Computed values

formula  space group  method  remark  mixing enthalpy with respect to I4/mmm Co<sub>8</sub>Pt and I4/mmm Fe<sub>8</sub>Pt [meV per atom]
Fe4Co4Pt  Imm2  EAM (force field)  doubtful: the cell and its end members may not have kept one structure  23.86
Fe3Co5Pt  Imm2  r2SCAN  doubtful: the cell and its end members may not have kept one structure  17.23